Calculated properties

vdW-DF-C09 run on tetragonal Zn2LaSb (P4/mmm) (remark: doubtful: it includes the strain energy of another functional's geometry) finished: formation energy = -0.37 eV/atom